AuScZn in Immm was studied in DFT (r2SCAN), where its interband part of Im ε(ω) at a photon energy of 3 eV equals 8.9 and its interband part of Im ε(ω) at a photon energy of 5 eV equals 9.1.
AlIrRhZr in F-43m was studied in DFT (r2SCAN), where its interband part of Im ε(ω) at a photon energy of 0.5 eV equals 35, its interband part of Im ε(ω) at a photon energy of 0.75 eV equals 32, its interband part of Im ε(ω) at a photon energy of 1 eV equals 22, its interband part of Im ε(ω) at a photon energy of 1.25 eV equals 12, its interband part of Im ε(ω) at a photon energy of 1.5 eV equals 14 and its interband part of Im ε(ω) at a photon energy of 2 eV equals 19.